DFT results

We ran PBEsol on HSE06 geometries on the C-Y pair (C(O)–Y(Zr)) in baddeleyite (ZrO2) (charge +2, spin 1/2, on the O site with 3 Zr at a mean 2.09 Å, about C1 symmetry, nucleus: Zr with 6 O at 2.07 to 2.24 Å and 1 C at 2.31 Å, 2.31 Å from the atom with the most spin) (remark: the isotropic part lacks core polarization) and found that its axial hyperfine parameter b of ⁹¹Zr (defined by A∥ = a + 2b) is -11.8 MHz.